r2SCAN+rVV10 predicts that Ac2PbS8Si2 (Cc) has a volume of 25.9 Å³/atom.
r2SCAN shifted to the HSE06 gap gives Cu4Se4Ti (I-42m) a refractive index at 589 nm (across c) of 3.60 and a refractive index at 589 nm (along c) of 3.69.
DFT (r2SCAN) predicts that CoMg3Sc4 (P4/mmm) has an interband ε2 (0.5 eV) of 50, an interband ε2 (0.75 eV) of 42, an interband ε2 (1 eV) of 32, an interband ε2 (1.25 eV) of 25, an interband ε2 (1.5 eV) of 18 and an interband ε2 (2 eV) of 14.
DFT (r2SCAN) gives AsS3Sc6Se2 (C2/m) an interband ε2 (0.5 eV) of 44, an interband ε2 (0.75 eV) of 22, an interband ε2 (1 eV) of 26, an interband ε2 (1.25 eV) of 11, an interband ε2 (1.5 eV) of 6.3 and an interband ε2 (2 eV) of 3.7.
r2SCAN+U gives BaCoF6Sr (P-31c) a bulk modulus of 54 GPa.
DFT (r2SCAN) predicts that RbPuV2O8 (C2/m) has a magnetisation of 0.16 T.
DFT (r2SCAN) predicts that GaIr2Li6 (R-3m) has an energy of formation of -0.25 eV/atom.
r2SCAN+U gives Ba7Fe5Ge2O20 (R-3m) a log moment slope with log volume of 0.16 and a hydrostatic bulk modulus of 116 GPa.
DFT (r2SCAN) predicts that YZn3Zr (Cmcm) has an interband ε2 (3 eV) of 8.5 and an interband ε2 (5 eV) of 8.9.
DFT (r2SCAN) gives Fe3NiPt4 (Pmma) a states at the Fermi level per eV per atom of its element (Fe 3d) of 0.50, a states at the Fermi level per eV per atom of its element (Ni 3d) of 0.55 and a states at the Fermi level per eV per atom of its element (Pt 5d) of 0.22.
DFT (r2SCAN) gives Rh5Sn4Sr2 (Fmmm) a mean Bader basin volume (Sr) of 19.8 Å³, a mean Bader basin volume (Rh) of 23.2 Å³ and a mean Bader basin volume (Sn) of 21.7 Å³.
DFT (r2SCAN) predicts that Rh3Ti4W (P4/mmm) has an energy of formation of -0.64 eV/atom.
DFT (r2SCAN) predicts that S6ScTl3Tm2 (C2/m) has a volume of 24.7 Å³/atom.
DFT (r2SCAN) gives Ge3Ir4SbSr2 (P-4m2) a bulk modulus of 133 GPa.
DFT (r2SCAN) gives BeGeLi2S4 (I-4) a mean electron mass of 0.95 m_e.
DFT (r2SCAN) gives Pd2Sr5 (C2/c) an electrons per atom (filled shells, Pd 4d) of 9.7 and a band centre from the Fermi level (filled shells, Pd 4d) of -2.78 eV.
r2SCAN+rVV10 predicts that AgBa4Ga5Se12 (P-4) has an energy above hull of 3 meV/atom, a cohesive energy of 4.06 eV/atom and a density of 5.30 g/cm³.
DFT (r2SCAN) predicts that Ge3Ta4V (I4/mcm) has an electrons per atom (filled shells, Ge 4p) of 3.0 and a band centre from the Fermi level (filled shells, Ge 4p) of -4.17 eV.
DFT (r2SCAN) predicts that Ge5La5Si2 (C2/m) has an absorption of a small sphere in water (400 to 700 nm) of 15 μm²/μm³ and an absorption of a small sphere in water (700 to 1350 nm) of 5.3 μm²/μm³.
DFT (r2SCAN) predicts that LiO8Se2Tl (C2/m) has a mean electron mass of 0.56 m_e.
DFT (r2SCAN) predicts that AsCoSc2 (Amm2) has a mean Bader basin volume (Sc) of 11.6 Å³, a mean Bader basin volume (Co) of 22.3 Å³ and a mean Bader basin volume (As) of 25.3 Å³.
DFT (r2SCAN) predicts that Ru3Ta5 (Cmmm) has a states at the Fermi level of 0.50 per eV per atom.
r2SCAN+rVV10 predicts that C20H22MnN12O4 (P-1) has a nearest neighbours (O–H) of 0.98 Å, a nearest neighbours (C–H) of 1.08 Å, a nearest neighbours (N–N) of 1.31 Å, a nearest neighbours (C–N) of 1.32 Å, a nearest neighbours (C–C) of 1.36 Å and a nearest neighbours (Mn–O) of 2.16 Å.
DFT (r2SCAN) predicts that Ca2Ge4IrPd3 (P-4m2) has an interband ε2 (0.5 eV) of 44, an interband ε2 (0.75 eV) of 50, an interband ε2 (1 eV) of 34, an interband ε2 (1.25 eV) of 32, an interband ε2 (1.5 eV) of 22 and an interband ε2 (2 eV) of 16.